Computed values

- Ti4Pd4Zn (I4/mmm), neutral Ti vacancy, 27-atom cell: vdW-DF2 density of states N(E) averaged over approximately E_F ± 0.4 eV 1.003 states/eV per atom
- ZnAu (P213), neutral interstitial H atom, calculated in a cell of 32 atoms: hybrid DFT (HSE06) density of states N(E) averaged over approximately E_F ± 0.4 eV 0.176 states/eV per atom
- Zr2TiMo3N6 (P312): DFT-LDA density of states N(E) averaged over approximately E_F ± 0.4 eV 0.354 states/eV per atom
- Ag2In (Pnma): DFT (r2SCAN) density of states N(E) averaged over approximately E_F ± 0.4 eV 0.276 states/eV per atom